Simulation summary

compound; system; method; remark; ω_harm [1/cm]; vibrational wavenumber in the harmonic approximation with hydrogen exchanged for deuterium [1/cm]
a-SiO₂ (4.1 OH/nm²); band of the Si-O stretch of O bonded to Hf and Si (one mode per cell) at the reacting site before the step O-H* + O-HfCl3* → (O)2HfCl2* + HCl (earlier: HfCl4 binds at O-H and loses Cl as HCl), cell area 1.5 nm²; r²SCAN+rVV10; "such values missed their lab check in r2SCAN+rVV10; one small patch, and a learned potential made the glass"; 1080; 1082